orthorhombic LaPtO₃ [Pbcm], (0 1 0)-oriented surface, LaO₂ termination above Pt
functional: DFT-r2SCAN
work function: 4.83 eV

Sc3Pt2Ga4 [C2/m], (31-3) surface, ending in Sc3Pt2Ga4 over Sc3Pt2Ga4
functional: DFT-r2SCAN
work function: 4.34 eV